Task: estimate the ωB97X-D3(BJ) result for the transition state for gas-phase oxidative addition of NH3 to IrCl3 to give IrH(NH2)Cl3 (reaction path with spin multiplicity 1) (remark: spin-contaminated).
Answer: length of the breaking N–H bond 1.53 Å, Mayer bond index of the breaking N···H bond 0.30, length of the forming Ir–N bond 1.96 Å, Mayer bond order of the developing iridium–nitrogen bond 0.88, length of the forming Ir–H bond 1.61 Å and Mayer bond order of the developing iridium–hydrogen bond 0.68

Task: estimate the ωB97X-D3(BJ) result for the gas-phase oxidative addition of NH3 to W(CO)5 to form WH(NH2)(CO)5.
Answer: nitrogen–hydrogen distance across the broken bond in the product 3.68 Å, MBO(N···H) for the cleaved bond in the product 0.04, W-N distance in the product (new bond) 2.09 Å, Mayer bond order of the new W-N bond in the product 0.87, W-H distance in the product (new bond) 1.76 Å and Mayer bond order of the new W-H bond in the product 0.66

Task: estimate the ωB97X-D3(BJ) result for the gas-phase oxidative addition CuCp + NH3 → CuH(NH2)Cp (remark: a species has a lower, rearranged form; a species is a high-lying triplet, not what would really form).
Answer: nitrogen–hydrogen distance across the broken bond in the product 2.61 Å, MBO(N···H) for the cleaved bond in the product 0.00, Cu-N distance in the product (new bond) 1.85 Å, Mayer bond order of the new Cu-N bond in the product 0.83, Cu-H distance in the product (new bond) 1.57 Å and Mayer bond order of the new Cu-H bond in the product 0.83

Q: What does PBE0-D3(BJ) give for gaseous N2H4?
A: The R(N-H) is 1.01 Å and the N-N distance is 1.42 Å.